First-principles data

crystal  case  functional  remark  result
bare Co(0001)  reaction Ru(tmm)(CO)3 → Ru(tmm)(CO)2* + CO* (Ru(tmm)(CO)3 = tricarbonyl(trimethylenemethane)ruthenium) at a full inhibitor layer of aniline (bound by aniline → C6H6N* + ½ H2; 2.0 per nm²), less one molecule per cell,, 1.47 nm² cell, gas at 10 Pa  transition-state theory on r2SCAN+rVV10  not checked against measurements; from a constrained structure, not a true saddle; with estimated vibrations  log10 of the reactive sticking probability at 250 °C 0.0
bare W(110)  reaction AlMe3 → AlMe2* + Me* (AlMe3 = trimethylaluminium), 1.13 nm² cell, gas at 10 Pa  transition-state theory on optB88-vdW//r2SCAN+rVV10  r2SCAN+rVV10 missed its lab check on sticking probabilities; an upper limit; no saddle was found  log10 of the reactive sticking probability at 250 °C 0.0
gas-phase oxidative addition Rh(C2H4)2(acac) + SiH4 → RhH(C2H4)2(SiH3)(acac)  acac: acetylacetonate  transition-state theory with Eckart tunneling on ωB97M-V//ωB97X-D3(BJ)  this method missed its lab check on rates; may be far slower at low pressure  log10 P_rxn (per collision, T = 100 °C, high-pressure limit) -8.3; log10 P_rxn (per collision, T = 200 °C, high-pressure limit) -7.5; log10 P_rxn (per collision, T = 300 °C, high-pressure limit) -6.9; log10 P_rxn (per collision, T = 400 °C, high-pressure limit) -6.5
amorphous Si3N4 with 4.3×10¹⁴ cm⁻² NH2 and 4.3×10¹⁴ cm⁻² NH  reaction [C5H7O2]* + Ru(cymene)(chd) → [C5H7O2]Ru(cymene)* + chd (Ru(cymene)(chd) = (1,3-cyclohexadiene)(p-cymene)ruthenium) at a full inhibitor layer of acetylacetone (enol) (bound by Hacac + NH2* → C5H7O2* + NH3; 3.4 per nm²), surface cell area 1.16 nm², p = 10 Pa  transition-state theory on r2SCAN+rVV10  not checked against measurements; its edge-sharing tetrahedra may be unusually reactive; no saddle was found; one patch of a glass that a learned potential made; the products lie above the transition state; the slab has a lower form; with estimated vibrations  log10 of the reactive sticking probability at 250 °C -24.8
bare Ru(0001)  reaction RuO4 → RuO3* + O* at a full inhibitor layer of 2,2,6,6-tetramethyl-3,5-heptanedione (enol) (bound by Hthd → C11H19O2* + ½ H2; 1.9 per nm²), 1.57 nm² cell, gas at 10 Pa  transition-state theory on r2SCAN+rVV10  not checked against measurements; from a constrained structure, not a true saddle; the inhibitors move aside, over an unknown barrier; the top may be a constrained point on the way into the layer; with estimated vibrations  log10 of the reactive sticking probability at 250 °C 0.0
gas-phase reaction SiCl(CH3)3 + Si(OH)3(Si(OH)3) → Si(CH3)3(Si(OH)3) + SiCl(OH)3  second reactant: a molecular model of an oxygen vacancy, which is an Si-Si bond; surface modeled: silica  transition-state theory with Eckart tunneling on ωB97M-V//ωB97X-D3(BJ)  not checked against measurements; another of the model's groups binds in the highest saddle, which may lie too low  log10 P_rxn (per collision, T = 100 °C, high-pressure limit) -37.0; log10 P_rxn (per collision, T = 200 °C, high-pressure limit) -30.8; log10 P_rxn (per collision, T = 300 °C, high-pressure limit) -26.8; log10 P_rxn (per collision, T = 400 °C, high-pressure limit) -23.9
a-Ta2O5 (4.7 OH/nm²)  reaction [C6H6N]* + MoCl5 → Cl* + [C6H6N]MoCl4 at a full inhibitor layer of aniline (bound by aniline + OH* → C6H6N* + H2O; 3.9 per nm²), less one molecule per cell,, surface cell area 1.27 nm², p = 10 Pa  transition-state theory on r2SCAN+rVV10  not checked against measurements; an unconfirmed saddle; one patch of a glass that a learned potential made; the slab has a lower form; with estimated vibrations  log10 of the reactive sticking probability at 400 °C -0.9
vapor-phase conversion of WF6 and AlI3 into WF5I and AlFI2 by exchange of ligands  -  transition-state theory with Eckart tunneling on ωB97M-V//ωB97X-D3(BJ) (ωB97X-V for some structures)  not checked against measurements; part of the path wasn't followed, so the barrier may be higher  log10 P_rxn (per collision, T = 100 °C, high-pressure limit) -8.8; log10 P_rxn (per collision, T = 200 °C, high-pressure limit) -7.9; log10 P_rxn (per collision, T = 300 °C, high-pressure limit) -7.4; log10 P_rxn (per collision, T = 400 °C, high-pressure limit) -7.0
gas-phase reaction HfCpCl3 + HOSiH2OSiH2OH → Hf(OSiH2OSiH2OH)CpCl2 + HCl  second reactant: a molecular model of a pair of neighbouring silanols; surface modeled: silica  transition-state theory with Eckart tunneling on ωB97M-V//ωB97X-D3(BJ)  not checked against measurements; a proton relay through the neighboring OH wasn't searched, and can be far lower; another of the model's groups binds in the highest saddle, which may lie too low; overstated, as the saddle lies below the reactants  log10 P_rxn (per collision, T = 100 °C, high-pressure limit) -3.5; log10 P_rxn (per collision, T = 200 °C, high-pressure limit) -4.5; log10 P_rxn (per collision, T = 300 °C, high-pressure limit) -5.2; log10 P_rxn (per collision, T = 400 °C, high-pressure limit) -5.6
amorphous Al2O3 with 7.2 OH per nm²  reaction O-H* + Hf(OiPr)4 → O-Hf(OiPr)3* + iPrOH (Hf(OiPr)4 = tetraisopropoxohafnium), 2.22 nm² cell, gas at 10 Pa  transition-state theory on rev-vdW-DF2//r2SCAN+rVV10  this method missed its lab check on sticking probabilities; a higher saddle may lie on the way; an upper limit; no saddle was found; one patch of a glass that a learned potential made; the slab has a lower form  log10 of the reactive sticking probability at 250 °C 0.0
pristine (100) surface of TiN  reaction Ru(EtCp)2 → C14H17Ru* + H* (by C-H scission, on the surface's metal atoms; Ru(EtCp)2 = bis(ethylcyclopentadienyl)ruthenium) at a full inhibitor layer of butanethiol (bound by BuSH → C4H9S* + ½ H2; 5.6 per nm²), surface cell area 1.78 nm², p = 10 Pa  transition-state theory on optB88-vdW//r2SCAN+rVV10  not checked against measurements; from a constrained structure, not a true saddle; the inhibitors move aside, over an unknown barrier; the reference layer relaxed to a lower form; with estimated vibrations  log10 of the reactive sticking probability at 250 °C -38.2
gas-phase protolysis MoCp(CO)2(NO) + HI → MoI(CO)2(NO) + CpH  -  transition-state theory with Eckart tunneling on ωB97M-V//ωB97X-D3(BJ)  this method missed its lab check on rates  log10 P_rxn (per collision, T = 100 °C, high-pressure limit) -19.2; log10 P_rxn (per collision, T = 200 °C, high-pressure limit) -16.2; log10 P_rxn (per collision, T = 300 °C, high-pressure limit) -14.2; log10 P_rxn (per collision, T = 400 °C, high-pressure limit) -12.8
the gas-phase abstraction HfCl4 + CH3 → HfCl3 + CH3Cl  -  transition-state theory with Eckart tunneling on ωB97M-V//ωB97X-D3(BJ)  not checked against measurements; strong spin-orbit coupling is left out  log10 P_rxn (per collision, T = 100 °C, high-pressure limit) -20.5; log10 P_rxn (per collision, T = 200 °C, high-pressure limit) -16.8; log10 P_rxn (per collision, T = 300 °C, high-pressure limit) -14.5; log10 P_rxn (per collision, T = 400 °C, high-pressure limit) -12.8
protolytic cleavage of a ligand from NbF5 by HN(CH3)2 yielding Nb(N(CH3)2)F4 and HF in the gas phase  -  transition-state theory with Eckart tunneling on ωB97M-V//ωB97X-D3(BJ)  this method missed its lab check on rates; the pair may be trapped as a complex  log10 P_rxn (per collision, T = 100 °C, high-pressure limit) -10.1; log10 P_rxn (per collision, T = 200 °C, high-pressure limit) -8.9; log10 P_rxn (per collision, T = 300 °C, high-pressure limit) -8.0; log10 P_rxn (per collision, T = 400 °C, high-pressure limit) -7.4
gas-phase reaction Ti(N(CH3)2)4 + Si(NH2)4 → Ti(NHSi(NH2)3)(N(CH3)2)3 + HN(CH3)2  second reactant: a molecular model of an amino group; surface modeled: silicon nitride  transition-state theory with Eckart tunneling on ωB97M-V//ωB97X-D3(BJ)  not checked against measurements; another of the model's groups binds in the highest saddle, which may lie too low  log10 P_rxn (per collision, T = 100 °C, high-pressure limit) -12.7; log10 P_rxn (per collision, T = 200 °C, high-pressure limit) -11.7; log10 P_rxn (per collision, T = 300 °C, high-pressure limit) -10.9; log10 P_rxn (per collision, T = 400 °C, high-pressure limit) -10.4
gas-phase reaction Hf(MeCp)2(CH3)2 + cyclo[NHSiH2NHSiH2] → Hf(cyclo[NSiH2NHSiH2])(MeCp)2(CH3) + CH4  second reactant: a molecular model of a silazane ring of two Si; surface modeled: silicon nitride  transition-state theory with Eckart tunneling on ωB97M-V//ωB97X-D3(BJ)  not checked against measurements; a structure keeps a stray imaginary mode  log10 P_rxn (per collision, T = 100 °C, high-pressure limit) -14.2; log10 P_rxn (per collision, T = 200 °C, high-pressure limit) -12.8; log10 P_rxn (per collision, T = 300 °C, high-pressure limit) -11.9; log10 P_rxn (per collision, T = 400 °C, high-pressure limit) -11.2
a-SiO2 (4.1 OH/nm²)  reaction O-H* + AlMe2(OiPr) → O-AlMe2* + iPrOH (AlMe2(OiPr) = isopropoxodimethylaluminium), surface cell area 1.45 nm², p = 10 Pa  transition-state theory on optB88-vdW//r2SCAN+rVV10  r2SCAN+rVV10 missed its lab check on sticking probabilities; an upper limit; no saddle was found; one patch of a glass that a learned potential made; the slab has a lower form  log10 of the reactive sticking probability at 250 °C 0.0
clean molybdenum (110) surface  reaction MoCl5 → MoCl4* + Cl* at a full inhibitor layer of trimethoxy(propyl)silane (bound by Si(nPr)(OMe)3 → SiC5H13O2* + CH2O* + ½ H2; 2.0 per nm²), surface cell area 1.54 nm², p = 10 Pa  transition-state theory on rev-vdW-DF2//r2SCAN+rVV10  not checked against measurements; an upper limit; the inhibitors move aside, over an unknown barrier; with estimated vibrations  log10 of the reactive sticking probability at 400 °C 0.0
OH-terminated a-WO3 (4.1 OH/nm²) as a model for tungsten native oxide  reaction O-H* + Hf(NEtMe)4 → O-Hf(NEtMe)3* + HNEtMe (Hf(NEtMe)4 = tetrakis(ethylmethylamido)hafnium), surface cell area 1.46 nm², p = 10 Pa  transition-state theory on rev-vdW-DF2//r2SCAN+rVV10  this method missed its lab check on sticking probabilities; an upper limit; no saddle was found; one patch of a glass that a learned potential made  log10 of the reactive sticking probability at 250 °C 0.0
the gas-phase protolysis Zn(C2H5)2 + HI → Zn(C2H5)I + C2H6  -  transition-state theory with Eckart tunneling on ωB97M-V//ωB97X-D3(BJ)  this method missed its lab check on rates  log10 P_rxn (per collision, T = 100 °C, high-pressure limit) -7.2; log10 P_rxn (per collision, T = 200 °C, high-pressure limit) -6.5; log10 P_rxn (per collision, T = 300 °C, high-pressure limit) -6.1; log10 P_rxn (per collision, T = 400 °C, high-pressure limit) -5.7
homogeneous gas-phase silylation step Si(OCH3)4 + SiH4 → CH3OSi(OCH3)(SiH3)OCH3 + CH3OH  -  transition-state theory with Eckart tunneling on ωB97M-V//ωB97X-D3(BJ)  not checked against measurements  log10 P_rxn (per collision, T = 100 °C, high-pressure limit) -40.3; log10 P_rxn (per collision, T = 200 °C, high-pressure limit) -32.6; log10 P_rxn (per collision, T = 300 °C, high-pressure limit) -27.5; log10 P_rxn (per collision, T = 400 °C, high-pressure limit) -23.9
gas-phase insertion reaction of SiF2 with Zn(CH3)2 giving Zn(SiF2CH3)(CH3)  -  transition-state theory with Eckart tunneling on ωB97M-V//ωB97X-D3(BJ)  this method missed its lab check on rates; may be far slower at low pressure  log10 P_rxn (per collision, T = 100 °C, high-pressure limit) -6.2; log10 P_rxn (per collision, T = 200 °C, high-pressure limit) -5.9; log10 P_rxn (per collision, T = 300 °C, high-pressure limit) -5.7; log10 P_rxn (per collision, T = 400 °C, high-pressure limit) -5.5
the gas-phase reaction WCl5 + Si(OCH3)(OSiH3)3 → W(OSi(OSiH3)3)Cl4 + CH3Cl  second reactant: a molecular model of a methoxy group; surface modeled: silica  transition-state theory with Eckart tunneling on ωB97M-V//ωB97X-D3(BJ)  not checked against measurements; strong spin-orbit coupling is left out  log10 P_rxn (per collision, T = 100 °C, high-pressure limit) -21.7; log10 P_rxn (per collision, T = 200 °C, high-pressure limit) -18.5; log10 P_rxn (per collision, T = 300 °C, high-pressure limit) -16.4; log10 P_rxn (per collision, T = 400 °C, high-pressure limit) -14.8
a-TiO2 (4.1 OH/nm²)  reaction [C2H5O]* + MoO2Cl2 → Cl* + [C2H5O]MoO2Cl at a full inhibitor layer of ethanol (bound by EtOH + OH* → C2H5O* + H2O; 4.1 per nm²), less one molecule per cell,, surface cell area 1.46 nm², p = 10 Pa  transition-state theory on rev-vdW-DF2//r2SCAN+rVV10  not checked against measurements; no saddle was found; one patch of a glass that a learned potential made; the products lie above the transition state; with estimated vibrations  log10 of the reactive sticking probability at 400 °C 0.0
gas-phase conversion of Rh(acac) into RhH(acac)(NH2) by oxidative addition of NH3  acac: acetylacetonate  transition-state theory with Eckart tunneling on ωB97M-V//ωB97X-D3(BJ)  this method missed its lab check on rates; a ground state's spin is unsure; needs a change of spin, so may be far slower; may be far slower at low pressure  log10 of the per-collision reaction probability for the singlet pathway at 100 °C in the high-pressure limit -5.8; log10 of the per-collision reaction probability for the singlet pathway at 200 °C in the high-pressure limit -5.6; log10 of the per-collision reaction probability for the singlet pathway at 300 °C in the high-pressure limit -5.5; log10 of the per-collision reaction probability for the singlet pathway at 400 °C in the high-pressure limit -5.3
bare Cu(111)  reaction C5HF6O2* + H2O → Hhfac + OH* at a full inhibitor layer of hexafluoroacetylacetone (enol) (bound by Hhfac → C5HO2F6* + ½ H2; 2.7 per nm²), 1.48 nm² cell, gas at 10 Pa  transition-state theory on optB88-vdW//r2SCAN+rVV10  r2SCAN+rVV10 missed its lab check on layers' densities and losses  log10 of the reactive sticking probability at 250 °C -10.4
gas-phase reaction of Co(CO)3 with HI giving the oxidative-addition product CoHI(CO)3  -  transition-state theory with Eckart tunneling on ωB97M-V//ωB97X-D3(BJ)  this method missed its lab check on rates; overstated, as the saddle lies below the reactants; may be far slower at low pressure  log10 P_rxn (per collision, T = 100 °C, high-pressure limit) -0.5; log10 P_rxn (per collision, T = 200 °C, high-pressure limit) -1.0; log10 P_rxn (per collision, T = 300 °C, high-pressure limit) -1.4; log10 P_rxn (per collision, T = 400 °C, high-pressure limit) -1.6
Cu2O(100) with a bridging OH density of 5.6 nm⁻², as a model of the native oxide on Cu  reaction O-H* + Zr(NMe2)4 → O-Zr(NMe2)3* + HNMe2 (Zr(NMe2)4 = tetrakis(dimethylamido)zirconium), surface cell area 1.43 nm², p = 10 Pa  transition-state theory on r2SCAN+rVV10  this method missed its lab check on sticking probabilities; a higher saddle may lie on the way; an upper limit; no saddle was found  log10 of the reactive sticking probability at 250 °C 0.0
gas-phase silylation Ir(EtCp)(chd) + SiH4 → Ir(SiH3)(chd) + EtCpH  EtCpH: 1-ethylcyclopentadiene, chd: 1,3-cyclohexadiene  transition-state theory with Eckart tunneling on ωB97M-V//ωB97X-D3(BJ)  not checked against measurements; in ωB97M-V at 300 °C it's limited by the products' separation, so only an upper bound; part of the path wasn't followed, so the barrier may be higher  log10 P_rxn (per collision, T = 100 °C, high-pressure limit) -27.2; log10 P_rxn (per collision, T = 200 °C, high-pressure limit) -20.8; log10 P_rxn (per collision, T = 300 °C, high-pressure limit) -16.7; log10 P_rxn (per collision, T = 400 °C, high-pressure limit) -13.8
gas-phase insertion reaction of GeH2 with SiH4 giving GeH3SiH3  -  transition-state theory with Eckart tunneling on ωB97M-V//ωB97X-D3(BJ)  this method missed its lab check on rates; overstated, as the saddle lies below the reactants; may be far slower at low pressure  log10 P_rxn (per collision, T = 100 °C, high-pressure limit) -2.2; log10 P_rxn (per collision, T = 200 °C, high-pressure limit) -2.3; log10 P_rxn (per collision, T = 300 °C, high-pressure limit) -2.4; log10 P_rxn (per collision, T = 400 °C, high-pressure limit) -2.4
the gas-phase abstraction Ir(EtCp)(chd) + H → Ir(cyclo[C(CHCH3)CHCHCHCH])(chd) + H2  chd: 1,3-cyclohexadiene  transition-state theory with Eckart tunneling on ωB97M-V//ωB97X-D3(BJ)  not checked against measurements  log10 P_rxn (per collision, T = 100 °C, high-pressure limit) -5.5; log10 P_rxn (per collision, T = 200 °C, high-pressure limit) -4.9; log10 P_rxn (per collision, T = 300 °C, high-pressure limit) -4.4; log10 P_rxn (per collision, T = 400 °C, high-pressure limit) -4.1
gas-phase reaction H2O + cyclo[CH2SiH2CH2SiH2] → CH3SiH2CH2SiH2OH  second reactant: a molecular model of a carbosilane ring of two Si; surface modeled: a low-k organosilicate  transition-state theory with Eckart tunneling on ωB97M-V//ωB97X-D3(BJ)  not checked against measurements  log10 P_rxn (per collision, T = 100 °C, high-pressure limit) -22.1; log10 P_rxn (per collision, T = 200 °C, high-pressure limit) -18.3; log10 P_rxn (per collision, T = 300 °C, high-pressure limit) -15.9; log10 P_rxn (per collision, T = 400 °C, high-pressure limit) -14.1